Calculated properties

PrH3O3 in P63/m by HSEsol => largest spin moment on one atom 1.904 μB
MgLa2O4 in I4/mmm, #139, +2.4% axial strain along [110] at fixed cross-section by PBE+rVV10L (remark: doubtful) => hole mass (harmonic mean over directions) 1.786 m_e
MnPt3O8 in C2/m, #12 by MACE-MPA-0 (machine-learned potential) => lowest optical phonon at the zone centre (negative if imaginary) 128.5 cm⁻¹
WVS3Se in P3m1, #156 by rVV10 => net moment 0.14 μB/atom
Ti4Nb4Si5Ge3 in Pm by PET-OMat-S (machine-learned potential) => energy of formation -0.40 eV/atom
MnCoSb4 in P2/m, #10, under uniaxial strain of -1% in the [100] direction by DFT-PBEsol => density of states within about 0.2 eV of the Fermi level 0.485 states/eV per atom, spin polarisation near the Fermi level -35.86 %, largest spin moment on one atom 2.106 μB, energy relative to the unstrained cell 0.528 meV/atom, uniaxial stress, positive in tension -0.888 GPa
Zr2HfO6 in Immm, #71 by DFT-PBE (remark: doubtful: it includes the strain energy of another functional's geometry) => energy of formation -3.42 eV/atom
spinel cobalt rhodite, biaxially strained by -2% in the (001) plane by mBJ => calculated smallest direct gap 2.404 eV
tungsten disulphide (WS2) in P63/mmc, #194, under uniaxial strain of +4.5% in the [1-100] direction by PBE+D3(BJ) => lattice constant a 3.254 Å, lattice constant c 12.06 Å, density 7.652 g/cm³, mean distance to the nearest neighbour 2.407 Å, shortest distance from W to its first shell of neighbours 2.407 Å, longest distance from W to its first shell of neighbours 2.444 Å; vs measured: unstrained WS2 (molybdenite, P63/mmc): a = 3.145, c = 12.25 Å, density = 7.7325 g/cm³ (299 K, X-ray diffraction)
Zn4S3O in P3m1, #156, biaxially strained by -1% in the (0001) plane by MACE-MPA-0 (machine-learned potential) => energy relative to the unstrained cell 1.670 meV/atom, mean in-plane stress, positive in tension -1.497 GPa
lead(II) selenide (PbSe) in Fm-3m, #225, in the unit cell of BaSe by DFT-PBEsol => bulk modulus 17 GPa; vs measured: unstrained PbSe (phase not stated): bulk modulus = 54.1 GPa (298 K, adiabatic)
Si3GeO8 in Pmm2, #25, in the unit cell of SnSi3O8 by DFT-HSE06 => calculated band gap 4.37 eV
TiNbGe2Si2 in C2, #5, under uniaxial strain of +0.5% in the [100] direction by DFT-PBEsol => density of states within about 0.2 eV of the Fermi level 0.275 states/eV per atom, energy relative to the unstrained cell 0.328 meV/atom, uniaxial stress, positive in tension 1.474 GPa
barium dititanate (BaTi2O5) in C2/m, #12, biaxially strained by -1.5% in the (001) plane by DFT-PBE => lattice constant a 16.78 Å, lattice constant b 3.847 Å, lattice constant c 9.868 Å, density 5.016 g/cm³, mean distance to the nearest neighbour 1.977 Å, shortest distance from O to its first shell of neighbours 1.739 Å; vs measured: unstrained BaTi2O5 (monoclinic, C2): density = 5.2 g/cm³ (single crystal)
GeC7 in P-43m, #215 by GFN1-xTB (tight binding) => bulk modulus 383 GPa
SrPbNd4O8 in Amm2, #38, (010) biaxial strain, ε_∥ = +3%, ε_⊥ = 0 by DFT-HSE06 => net moment 0.86 μB/atom
copper gallium oxide (CuGaO2) in P3m1, #156 by PBE+U+D3(BJ) => net moment 0.05 μB/atom
mercury(II) arsenide (Hg3As2) in Pn-3m, #224 by WC => calculated band gap 0.00 eV
Mn2AsBr in P3m1, #156, pressure: 2 GPa by DFT (LDA) (remark: doubtful: it relaxed to a cell whose proportions differ from the given one's by over 8%) => net moment 0.00 μB/atom
SiSn in Cm, #8, under uniaxial strain of +0.75% in the [010] direction by DFT (LDA) => volume 26.3 Å³/atom
Cr5S8 in P-3m1, at 2 GPa by DFT-PBE => lattice constant a 6.833 Å, lattice constant c 5.372 Å, density 3.948 g/cm³, mean distance to the nearest neighbour 2.361 Å, mean distance from the S site to its first shell of neighbours 2.374 Å
GeSiO4 in Cmmm, #65 by HSE06@PBE => calculated band gap 5.05 eV
AlBN2 in P-3m1 by DFT-HSE06 => calculated band gap 3.42 eV
WVSe2Te2, free-standing 2D crystal by DFT-PBEsol => lattice constant a 3.237 Å, lattice constant b 6.097 Å, mean distance to the nearest neighbour 2.572 Å, height between the outermost atoms 3.914 Å, shortest distance from W to its first shell of neighbours 2.494 Å, longest distance from W to its first shell of neighbours 2.786 Å
In2AlAsSb2 in Imm2, #44, biaxially strained by -3% in the (001) plane by DFT (LDA) (remark: without LO-TO splitting) => top optical phonon 338 cm-1
Hf3ZrC2N2 in I4/mmm, #139, biaxially strained by -0.75% in the (001) plane by DFT-r2SCAN => volume 12.0 Å³/atom
In4NP2As in R3m by DFT-PBE => shear modulus (Hill average) 26.89 GPa, Young's modulus (Hill average) 70.36 GPa, elastic constant C11 97.73 GPa, elastic constant C12 43.04 GPa, elastic constant C13 37.17 GPa, elastic constant C33 122.2 GPa
TlBi2 in P6/mmm, #191 by DFT-PBEsol => density of states within about 0.2 eV of the Fermi level 0.474 states/eV per atom, Drude plasma energy (mean over directions) 7.790 eV, Drude plasma energy (in the basal plane) 7.295 eV, Drude plasma energy (along c) 8.695 eV, resistivity times mean free path, ρλ (mean over directions) 10.15 10⁻¹⁶ Ω m², resistivity times mean free path, ρλ (in the basal plane) 11.55 10⁻¹⁶ Ω m²
sodium tantalum oxide (NaTaO3) in R-3, #148 by DFT-PBE => calculated smallest direct gap 4.853 eV; vs measured: NaTaO3 (orthorhombic, Pnma): band gap = 4.1 eV (direct)
Ti2ZrMoC4 in C2/m, #12 by DFT-r2SCAN => volume 10.9 Å³/atom
W2MoS6, free-standing 2D crystal, isotropic in-plane strain of -0.5% by GFN1-xTB (tight binding) => mean electron mass 0.50 m_e
Cd2ZnS2Se in I-4m2, #119, biaxially strained by -1% in the (001) plane by PET-OMat-S (machine-learned potential) => volume 25.0 Å³/atom